Computed values

DFT-PBEsol run on C11b TaNi₂ finished: formation energy = -0.35 eV/atom
DFT-PBEsol run on Hf2 Ir1 Ni2 Sc2 Zn1 (R-3m), superlattice with 2/2 periodicity finished: formation energy = -0.57 eV/atom
rMS-RPBEl run on Ti2ON (P4/mmm) finished: formation energy = -1.89 eV/atom
PET-MAD-S 1.6 (machine-learned potential) run on Al1 Mo6 Pt1 (Pm-3), superlattice with 1/1 periodicity finished: formation energy = -0.24 eV/atom